Simulation summary

a-InGaZnO4, O atom (bonded to 2 In, 1 Ga and 1 Zn; 3.99 Å from the defect) at an O vacancy (charge 0; the missing O was bonded to 1 In, 1 Ga and 2 Zn; nearest metals Ga at 1.5 Å, Zn at 1.7 Å, In at 2.3 Å, Zn at 2.6 Å and Zn at 3.3 Å) / HSE06 on r2SCAN geometries (remark: such values missed their lab check; a learned potential made the glass) / NQCC C_Q for ¹⁷O -2.66 MHz
single Ca atom on free-standing graphene with a six-atom vacancy (one ring removed) whose 6 edge atoms are each terminated by one H / HSE06+rVV10 on r2SCAN+rVV10 geometries (remark: the same calculation in r2SCAN+rVV10 missed its lab check) / adsorption energy at the most stable site, relative to the isolated atom (positive = bound) 0.92 eV / energy at the top of the pass-through barrier, relative to the atom far from the sheet 0.79 eV / energy at the most stable site relative to an adatom on the pristine sheet -0.02 eV / ΔETS for passing through the sheet (ref. adatom on pristine sheet) 1.69 eV
the gas-phase dissociation SiF3(NEt2) → SiF3 + NEt2 / ωB97M-V//ωB97X-D3(BJ) (remark: not checked against measurements) / BDE(0 K) 4.56 eV
Ge(100)-(2×1), with one Cl on each dimer atom, etch step (*Ge)2GeCl2 → the surface without it + GeCl2(g) (GeCl2 leaving; once the site has reacted with 1 HCl), 1.28 nm² cell / transition-state theory on RPBE//r2SCAN+rVV10 (remark: r2SCAN+rVV10 missed its lab check on barriers; a lower path may exist; includes the strain of a crowded layer; the products lie above the transition state) / log10(k [s⁻¹]) of the activated step at 25 °C 6.2 / log10(k [s⁻¹]) of the activated step at 250 °C 9.8 / log10(k [s⁻¹]) of the activated step at 600 °C 11.7
Si dangling bond back-bonded to three Si atoms near the HfO2/Si(001) interface, 0.7 Å into the Si from interface 2, the lower (001) face of Si against HfO2, total charge 0, reaction: Si• + NH3 → Si-NH2 + H / HISS (remark: one path at one site in one model; the released atom ends up bonded, not free; not checked against measurements) / energy of the initial state with respect to the neutral dangling bond plus free NH3 -0.61 eV / final-state energy, EFS, with the bare neutral dangling bond and NH3 in the gas phase as the energy zero -0.67 eV
clean (001) facet of m-HfO2, etch step CF4(g) → CF3 (on 1 Hf and 1 O) + F (on 2 Hf) (CF4 breaking its C-F bond), 1.06 nm^2 surface supercell / transition-state theory on RPBE//r2SCAN+rVV10 (remark: not checked against measurements; the surface is metastable, as it has a lower form) / log10(rate/s⁻¹) per free site, from the gas at 1 Torr and 25 °C -33.6 / log10(rate/s⁻¹) per free site, from the gas at 1 Torr and 250 °C -18.3 / log10(rate/s⁻¹) per free site, from the gas at 1 Torr and 600 °C -10.0
OH-terminated amorphous Al2O3 (7.2 OH nm⁻²), full inhibitor layer of iodoethane (bound by EtI + H* → C2H5* + HI), 1.11 nm² supercell, coverage of 4.5 molecules/nm² / r2SCAN+rVV10 (remark: one patch of a glass that a learned potential made; the full layer is unfavourable at 200 °C and 100 Pa; the slab has a lower form) / slab HOMO energy vs. vacuum -5.88 eV / vacuum-referenced conduction band minimum (CBM) of the slab -1.95 eV
hydroxylated monoclinic ZrO2(-111), with 4.5 bridging OH per nm², reaction [C2H3O2]* + MoO2Cl2 → Cl* + [C2H3O2]MoO2Cl* at a full inhibitor layer of acetic acid (bound by AcOH + OH* → C2H3O2* + H2O; 4.5 per nm²), less one molecule per cell,, 1.33 nm² cell / ωB97M-V//r2SCAN+rVV10 (remark: not checked against measurements; in the adsorbed product the ligand only bridges to the surface) / ΔE_rxn (separated reactants → adsorbed products) -0.75 eV
Pb2P3O10 in Cm, r2SCAN cell and atomic positions, with b > a > c / r2SCAN + SOC + Boltzmann transport with a constant mean free path (remark: the same calculation in r2SCAN missed its lab check; so anisotropic that a polycrystal's value can lie far from the mean) / apparent carrier density 1/(e·abs(⟨RH⟩)) at 295 K 1.20 ×10²² cm⁻³ / ratio of Hall mobility to mean free path (in nm) at 295 K 1.19 cm² V⁻¹ s⁻¹
elemental ruthenium (Ru) in P63/mmc, freestanding 1.88 nm thick membrane with (10-10) surface orientation, made, 16-atomic-layer slab, Ru-terminated on both sides with an unrelaxed first interlayer spacing of 0.78 Å / RPBE on rescaled r2SCAN geometries (remark: not checked against measurements) / energy ΔE above the bulk crystalline phase (T = 0 K) 0.251 eV atom⁻¹ / surface excess energy based on nominal area at 0 K 2.74 J/m^2
cleavage of oxygen from surface-bound MoO2Cl, with MoOCl and O both staying adsorbed, on Mo3Si(110) terminated by silicon / RPBE//rev-vdW-DF2 (remark: the barrier may be far too high, as the path may not begin at the reactant's lowest pose) / activation energy from the adsorbed reactant 0.99 eV
La-substituted Al0.67Sc0.33N in the rocksalt structure (La cation-site fraction 2.08%), fully relaxed, single Al31Sc16LaN48 SQS / DFT (LDA) (remark: the same calculation in r2SCAN+rVV10 missed its lab check) / energy relative to the wurtzite-type (B4) structure 62.5 meV per formula unit